With r2SCAN+rVV10 with HSE06 band edges, we obtain for 1L-SnSe2 on a Ru (10-11) electrode (remark: the sheet didn't stay whole; this method failed a lab check: a barrier's change between two contacts, against spectra) an n-type barrier height of 0.351 eV and a p-type barrier height of 1.084 eV. Calculations on a film of crystalline Ti3TaC4 on HfO2, interfacial oxygen 4.5 nm⁻² with r2SCAN with HSE06 band edges (remark: a learned potential made the glass; doubtful) yield a p-type barrier height of 4.29 eV. With r2SCAN+rVV10, we obtain for cubic Tm2O3 (110) on cubic GeTe (110) a work of separation W_sep of 0.80 J/m^2, a smallest cross-interface atomic separation of 1.87 angstrom and an interfacial dipole of -1.52 eV. With r2SCAN with HSE06 band edges, we obtain for NbPt2/3C-SiC (001) (remark: this method failed its lab check) an n-type barrier height of 0.63 eV and a p-type barrier height of 1.59 eV. Calculations on cubic InAs (100) on trigonal BaZnO2 (01-12) with r2SCAN+rVV10 yield a work of separation W_sep of 1.16 J/m^2, a smallest cross-interface atomic separation of 2.10 angstrom and an interfacial dipole of 0.83 eV. With HSE06+SOC, we obtain for GaAs/Al0.3125Ga0.6875As0.875P0.125, coherently strained to (001)-oriented GaAs a CBO (second layer relative to the first layer) of 0.289 eV, a VBO (first layer relative to the second layer) of 0.219 eV, a calculated band gap Eg of the first layer of 1.304 eV and a calculated band gap Eg of the second layer of 1.811 eV. Calculations on YC2/Si (001) with r2SCAN yield an interface energy per unit area of 0.09 J/m^2. Calculations on a film of crystalline TaTiN2 on HfSiO4 with r2SCAN (remark: a learned potential made the glass) yield a Φm,vac (separated metal slab) of 5.073 eV and an unrelaxed work of adhesion of 0.493 J/m^2. Calculations on 1L-InSe on a Cr (110) electrode with r2SCAN+rVV10 with HSE06 band edges (remark: the sheet didn't stay whole; this method failed a lab check: a barrier's change between two contacts, against spectra) yield an n-type barrier height of 0.807 eV and a p-type barrier height of 1.605 eV. Calculations on CaBi2/GaN (10-10) with r2SCAN with HSE06 band edges (remark: this method failed its lab check) yield an n-type barrier height of 0.72 eV and a p-type barrier height of 2.43 eV. Calculations on Nb3Pb/AlGaN2 (0001) with r2SCAN yield an interface energy per unit area of 0.71 J/m^2. Calculations on GaSe on PtSeTe with r2SCAN+rVV10 with HSE06 band edges yield a CBO (top layer relative to the bottom layer) of 0.353 eV.